crystal	symmetry	theory	result	experimental value
tetragonal VNbTi	P4/nmm, #129	DFT (r2SCAN)	average volume per atom 16.6 Å^3/atom	-
monoclinic Cr3VAs4	P2/m, #10	DFT (r2SCAN)	average net Bader charge per V atom 1.13 e; average net Bader charge per Cr atom 0.97 e; average net Bader charge per As atom -1.01 e	-
Tl2GeF4	Fmm2	DFT (r2SCAN)	4p orbital population per Ge atom (occupied states) 1.1; occupied Ge 4p band center relative to the valence band maximum -3.41 eV; 2p orbital population per F atom (occupied states) 5.6; occupied F 2p band center relative to the valence band maximum -3.83 eV	-
hexagonal SnMgBa	P6_3/mmc, #194	DFT (r2SCAN)	principal EFG component V_zz at the Mg site 3.16 ×10²¹ V/m²; quadrupole asymmetry parameter for magnesium 0.00; absolute value of the nuclear quadrupole coupling constant of magnesium 15.2 MHz; maximum magnesium nuclear quadrupole resonance (NQR) frequency 4.56 MHz; principal EFG component V_zz at the Sn site 0.22 ×10²¹ V/m²; quadrupole asymmetry parameter for tin 0.00	-
monoclinic PaCaK2Se4	P2/m, #10	r2SCAN+rVV10	formation energy per atom -1.83 eV atom⁻¹	-
triclinic WO3	P-1	DFT (r2SCAN)	average electron effective mass 0.51 m_e	WO3 (P21/c): electron mass 0.9 m_e (298 K, approximate value)
monoclinic CeCs2As2O6	C2/m, #12	r2SCAN+rVV10	average net Bader charge per Cs atom 0.85 e; average net Bader charge per Ce atom 2.43 e; average net Bader charge per As atom 1.71 e; average net Bader charge per O atom -1.26 e	-
monoclinic AlNb2Ti6	C2/m, #12	DFT (r2SCAN)	hyperbolic bandwidth 0.00 eV; interband ε_2 averaged over 800–2500 nm 55	-
NiCu3	C2/m	DFT (r2SCAN)	principal EFG component V_zz at the Ni site 0.60 ×10²¹ V/m²; quadrupole asymmetry parameter for nickel 0.64; absolute value of the nuclear quadrupole coupling constant of nickel 2.33 MHz; maximum nickel nuclear quadrupole resonance (NQR) frequency 1.24 MHz	-
La2Ga3Al3	Pm	DFT (r2SCAN)	resistivity–mean free path product along the worst axis 38.8 ×10⁻¹⁶ Ω m²	-
triclinic C8H20Br2CoO6	P-1, #2	r2SCAN+rVV10	net magnetization 0.08 μ_B/atom	-
RbLuP2S6	P-1	DFT (r2SCAN)	hole effective mass along a direction 15° from [10−1] 1.5 m_e; hole effective mass m_h* at 23° from the (100) normal 1.7 m_e; hole effective mass m_h* at 10° from [010] 7.9 m_e	-
hexagonal CrZr6Sb2	P-62m, #189	DFT (r2SCAN)	net magnetization 0.00 μ_B/atom	-
tetragonal AlFe2	I4_1/amd, #141	DFT (r2SCAN)	real permittivity ε′ at 633 nm -6.3; absorptive part ε_2 of the complex permittivity for 633 nm light 17	-
orthorhombic Sn2Sr3S7	Pbam, #55	r2SCAN shifted to the HSE06 gap	refractive index in the long-wavelength limit 2.46; electronic contribution to the dielectric constant 6.05; refractive index at 589 nm 2.66; optical anisotropy Δn in the long-wavelength limit 0.174; birefringence value (Δn) at λ = 589 nm 0.189; photon energy at which the direct absorption coefficient reaches 1 μm⁻¹ 1.53 eV	-
tetragonal AlRhCaSi2	I-4m2, #119	DFT (r2SCAN)	interband ε_2 averaged over 800–2500 nm 22	-